Calculated properties

Task: estimate the LDA result for NiGaP (space group F-43m).
Answer: V/N 13.5 Å3/atom

Task: estimate the r²SCAN result for AgNbSe3 (space group Cmcm).
Answer: V/N 21.4 Å3/atom

Q: What does r²SCAN give for MgCdHg4Te6 (space group P3m1) ((0001)-plane biaxial strain: +0.5%)?
A: The strain energy per atom is 0.411 meV/atom and the mean biaxial stress (tension positive) is 0.360 GPa.

Task: estimate the rVV10 result for AuAlS2 (space group Pccm).
Answer: V/N 22.8 Å3/atom

Task: estimate the HSE12 result for Hf3Rh6Zn2Ga (space group Immm).
Answer: V/N 15.1 Å3/atom

Q: What does GGA-PBEsol give for Nb2W2CN (space group I-4m2)?
A: The electron-phonon resistivity at 300 K is 21.3 μΩ cm.

Task: estimate the r²SCAN result for Ag2ZnSiS2Se2 (space group C2) (remark: without LO-TO splitting).
Answer: ω_max(Γ) 492 cm^-1

Q: What does r²SCAN give for Sc2S2Se (space group Immm)?
A: The me* is 0.49 m₀.

Q: What does r²SCAN give for HfPt2Ga (space group P63/mmc)?
A: The lattice constant a is 4.272 angstrom, the lattice parameter c is 8.606 angstrom, the mass per unit volume is 15.59 g cm⁻³, the average nearest-neighbor distance is 2.644 angstrom, the shortest Hf nearest-neighbour distance is 2.831 angstrom and the maximum first-shell Hf–neighbour separation r_max is 3.273 angstrom.

Task: estimate the GGA-PBEsol result for ordered Ag2Si0.5Ge0.5O3 (space group Cm).
Answer: lowest zone-center optical phonon frequency (negative if imaginary) -32.42 cm^-1

Task: estimate the HSE06 result for BeHgGe2As4 (space group I-42m).
Answer: formation enthalpy -0.10 eV atom⁻¹

Task: estimate the GGA-PBEsol result for ordered GaP0.6As0.4 (space group Imm2) (remark: without LO-TO splitting).
Answer: ω_max(Γ) 368 cm^-1

Task: estimate the PBEsol+SOC result for VAg (space group P4/nmm).
Answer: density of states within about 0.2 eV of the Fermi energy 0.950 states/eV per atom

Q: What does GGA-PBEsol give for Cd4MgS4Se (space group R3m) (+1.6% biaxial strain in the (11-20) plane)?
A: The calculated E_gap is 0.68 eV.

Q: What does GGA-PBEsol give for ordered Zn0.75Hg0.25Se0.5S0.25Te0.25 (space group Pm)?
A: The V/N is 24.3 Å3/atom.

Task: estimate the r²SCAN result for LaAu2Zn2 (space group I4/mmm) (+1% [001] uniaxial strain).
Answer: lowest zone-center optical phonon frequency (negative if imaginary) 52.43 cm^-1

Q: What does rev-vdW-DF2 give for tin(II) oxide (space group Pmn21) (+1.2% [100]/[001] shear strain) (remark: doubtful: it relaxed to a cell whose proportions differ from the given one's by over 8%; without LO-TO splitting)?
A: The ω_max(Γ) is 441 cm^-1.

Task: estimate the r²SCAN result for NbMo5W2 (space group P-4m2).
Answer: mass per unit volume 12.03 g cm⁻³, average nearest-neighbor distance 2.599 angstrom, lattice constant a 5.063 angstrom, lattice parameter c 5.063 angstrom, average distance from Nb to its 14 nearest neighbors 2.943 angstrom and average distance from Mo to its 14 nearest neighbors 2.942 angstrom

Q: What does LDA give for Sc3GaO (space group Pm-3m) (on the lattice of Sc3FeO)?
A: The calculated E_gap is 0.00 eV.

Task: estimate the r²SCAN result for LiIrS2 (space group P-3m1).
Answer: κl,avg (300 K) 13.72 W m-1 K-1, lattice thermal conductivity perpendicular to the c axis at room temperature 19.50 W m-1 K-1, lattice thermal conductivity κL along c at room temperature 2.180 W m-1 K-1 and isotopically pure lattice thermal conductivity κ_pure at room temperature, averaged over x, y and z 13.87 W m-1 K-1

Q: What does r²SCAN give for L10 MnPd (remark: not the ground state)?
A: The total magnetic moment per atom is 2.30 μB per atom.

Task: estimate the r2SCAN+D3(BJ) result for O1-NiO2 (space group P-3m1).
Answer: lattice constant a 2.780 angstrom, lattice parameter c 4.351 angstrom, mass per unit volume 5.170 g cm⁻³, average nearest-neighbor distance 1.861 angstrom, shortest O nearest-neighbour distance 1.861 angstrom and maximum first-shell O–neighbour separation r_max 1.861 angstrom

Q: What does PBE0 give for ordered Sc0.5In0.25Ga0.25N (space group Amm2)?
A: The calculated lowest direct band-gap energy E_dir is 3.802 eV.

Task: estimate the r²SCAN result for TiAl3-type TaPd3 (remark: without LO-TO splitting).
Answer: ω_max(Γ) 215 cm^-1

Q: What does r²SCAN give for Sr2Sb2O5 (space group C2/m) (remark: without LO-TO splitting)?
A: The ω_max(Γ) is 647 cm^-1.

Q: What does r²SCAN give for Ru2B3 (space group P63/mmc)?
A: The formation enthalpy is -0.36 eV atom⁻¹.

Q: What does MS-PBEl give for Ce6Ga2ON (space group Fm-3m) (remark: doubtful: it includes the strain energy of another functional's geometry)?
A: The formation enthalpy is -1.05 eV atom⁻¹.

Task: estimate the r²SCAN result for Tl2HSBr (space group P21/m) (-1% [100] uniaxial strain).
Answer: lowest zone-center optical phonon frequency (negative if imaginary) 23.43 cm^-1, ε∞ (isotropic average) 5.662 and directionally averaged long-wavelength refractive index 2.379

Q: What does PET-OMat-S (machine-learned potential) give for In2GaAl3Sb6 (space group P3m1)?
A: The Voigt–Reuss–Hill shear modulus is 23.09 GPa, the E_VRH is 58.80 GPa, the stiffness matrix element C11 is 76.12 GPa, the stiffness matrix element C12 is 31.96 GPa, the stiffness matrix element C13 is 20.02 GPa and the stiffness matrix element C33 is 92.67 GPa.

Task: estimate the r²SCAN result for Hf2TiO6 (space group C2/m).
Answer: orientationally averaged effective hole mass (harmonic average) 3.256 m₀, highest Gamma-point phonon wavenumber of the calculated cell 794.8 cm^-1 and ΔE_mix vs. C2/m HfO2 and C2/m TiO2 11.38 meV/atom

Task: estimate the GGA-PBEsol result for Mg5SSe4 (space group Immm).
Answer: lowest zone-center optical phonon frequency (negative if imaginary) 89.85 cm^-1, ε∞ (isotropic average) 6.403, κl,avg (300 K) 6.298 W m-1 K-1, isotopically pure lattice thermal conductivity κ_pure at room temperature, averaged over x, y and z 6.403 W m-1 K-1 and directionally averaged long-wavelength refractive index 2.530

Q: What does HSE06 give for ZnGa2SeSTe2 (space group P1) ((100)-plane biaxial strain: -2%)?
A: The calculated lowest direct band-gap energy E_dir is 2.190 eV.